Simulation summary

When CoMn3Si4 [R3] is calculated with DFT-PBEsol, the E_f is -0.56 eV per atom.
In the lab, WSrO4 (I41/a) shows a formation enthalpy of -1639.7 kJ/mol (tetragonal, 298 K). We ran DFT (r2SCAN) on scheelite WSrO4 [I4_1/a] and found that its E_f is -2.89 eV per atom.
When Lu2Te4O11 [C2/c] is calculated with hybrid DFT (HSE06), the E_f is -1.82 eV per atom.
When AlNi4Gd [Cmmm] is calculated with DFT (r2SCAN), the E_f is -0.47 eV per atom.
When CdAl2Se4 [Fd-3m] is calculated with DFT (r2SCAN), the E_f is -0.92 eV per atom.
We ran DFT (r2SCAN) on Al4IrSrSi2 [P4/mmm] and found that its E_f is -0.61 eV per atom.
When BiPd5Se [P4/mmm] is calculated with DFT (r2SCAN), the E_f is -0.22 eV per atom.
When NbRuSr2O6 [P2_1/c] is calculated with DFT (r2SCAN), the E_f is -2.69 eV per atom.
When SrSbF5 [Pbcm] is calculated with DFT (r2SCAN), the E_f is -3.27 eV per atom.
When ZrDySb [I4/mmm] is calculated with DFT (r2SCAN), the E_f is -0.94 eV per atom.
We ran hybrid DFT (HSE06) on ZrCaGe2O7 [C2] and found that its E_f is -2.56 eV per atom.
When Bi2Cs3I6Br3 [P-3m1] is calculated with r2SCAN+rVV10, the E_f is -1.21 eV per atom.
When Sr3Rh(CN)3 [P63/m] is calculated with DFT (r2SCAN), the E_f is -0.74 eV per atom.
We ran DFT (r2SCAN) on HgGdRbSe3 [Cmcm] and found that its E_f is -1.42 eV per atom.
When Zn3MgTe4 [I-42m] is calculated with r2SCANh, the E_f is -0.73 eV per atom.
When V5Rb3O14 [P31m] is calculated with r2SCANh, the E_f is -2.55 eV per atom.